{"compound": "Mn-decorated Σ5 (310)[001] symmetric tilt GB in face-centred cubic Cu", "system": "dopant on Cu site, 1.24 dopant atoms/nm²", "method": "r2SCAN + Landauer transport", "remark": "this method missed its lab check on pure metals' clean boundaries; the functionals differ widely on the added resistance; what a magnetic solute adds depends strongly on the functional; may not be converged", "Δγ_GB (specific resistance change from the clean GB) [fΩ m²]": 0.011, "resistance-area product [fΩ m²]": 0.164, "average reflection probability R [%]": 15.8, "Landauer conductance per unit area [×10¹⁵ S/m²]": 0.9639}
{"compound": "N at the Σ3 STGB (boundary plane (111), tilt axis [11̄0]) in bcc Mo", "system": "interstitial occupancy, solute areal density of 1.45×10¹⁴ cm⁻²", "method": "r2SCAN + Landauer transport", "remark": "this method missed its lab check on pure metals' clean boundaries; may not be converged", "Δγ_GB (specific resistance change from the clean GB) [fΩ m²]": 0.048, "resistance-area product [fΩ m²]": 0.832, "average reflection probability R [%]": 50.2, "Landauer conductance per unit area [×10¹⁵ S/m²]": 0.6032}
{"compound": "hcp Ru asymmetric 64° GB (8 9̄ 1 12)/(3 2 5̄ 1̄8) with interstitial O", "system": "159 sites prescreened with a machine-learned potential, this one at rank 99 from the most stable, 0.8 solute atoms per square nanometre", "method": "LAK + Landauer transport", "remark": "the same calculation in r2SCAN missed its lab check on pure metals' clean boundaries", "Δγ_GB (specific resistance change from the clean GB) [fΩ m²]": 0.073, "resistance-area product [fΩ m²]": 0.772, "1 − T̄ for electrons incident from the (8 9̄ 1 12) grain (T̄ = mean transmission probability) [%]": 56.3, "1 − T̄ for electrons incident from the (3 2 5̄ 1̄8) grain (T̄ = mean transmission probability) [%]": 58.1, "Landauer conductance per unit area [×10¹⁵ S/m²]": 0.7413}
{"compound": "Cl at the Σ9 (221)[11̄0] symmetric tilt grain boundary in fcc Ir", "system": "dopant on Ir site, 2.25 dopant atoms/nm²", "method": "LAK + Landauer transport", "remark": "the same calculation in r2SCAN missed its lab check on pure metals' clean boundaries; may not be converged", "Δγ_GB (specific resistance change from the clean GB) [fΩ m²]": 0.078, "resistance-area product [fΩ m²]": 0.752, "average reflection probability R [%]": 59.2, "Landauer conductance per unit area [×10¹⁵ S/m²]": 0.7866}
{"compound": "Cu at the Σ9 (221)[1-10] symmetric tilt grain boundary in fcc Rh", "system": "substituting for Rh, 1.15 solute atoms per nm²", "method": "LAK + Landauer transport", "remark": "the same calculation in r2SCAN missed its lab check on pure metals' clean boundaries; may not be converged", "Δγ_GB (specific resistance change from the clean GB) [fΩ m²]": 0.050, "resistance-area product [fΩ m²]": 0.446, "average reflection probability R [%]": 50.4, "Landauer conductance per unit area [×10¹⁵ S/m²]": 1.128}
{"compound": "interstitial oxygen impurity at a Σ5 [001](310) symmetric tilt boundary in NiAl (CsCl structure)", "system": "segregant areal density 3.86 nm^-2", "method": "LAK + Landauer transport", "remark": "the same calculation in r2SCAN missed its lab check on pure metals' clean boundaries; the solute changed the boundary's structure", "Δγ_GB (specific resistance change from the clean GB) [fΩ m²]": 0.419, "resistance-area product [fΩ m²]": 1.01, "average reflection probability R [%]": 50.2, "Landauer conductance per unit area [×10¹⁵ S/m²]": 0.4958}
{"compound": "Co substituting for Al at the Σ3 (112)[1-10] symmetric tilt grain boundary in CsCl-type RuAl", "system": "4.59 solute atoms per nm²", "method": "PBEsol + Landauer transport", "remark": "the same calculation in r2SCAN missed its lab check on pure metals' clean boundaries; what a magnetic solute adds depends strongly on the functional; may not be converged", "Δγ_GB (specific resistance change from the clean GB) [fΩ m²]": 0.778, "resistance-area product [fΩ m²]": 1.40, "average reflection probability R [%]": 65.7, "Landauer conductance per unit area [×10¹⁵ S/m²]": 0.4691}
{"compound": "Al replacing Si at a (011) twin boundary in NiSi (MnP-type)", "system": "segregant areal density 1.51 nm^-2", "method": "PBEsol + Landauer transport", "remark": "the same calculation in r2SCAN missed its lab check on pure metals' clean boundaries; the solute hardly binds there; the solute's site lies off the boundary plane; may not be converged", "Δγ_GB (specific resistance change from the clean GB) [fΩ m²]": 0.2, "resistance-area product [fΩ m²]": 1.98, "average reflection probability R [%]": 53.0, "Landauer conductance per unit area [×10¹⁵ S/m²]": 0.2676}